BaCaMo4O8 (space group No. 38)
functional: PBEsol
remark: without LO-TO splitting
ω_max(Γ): 621 cm⁻¹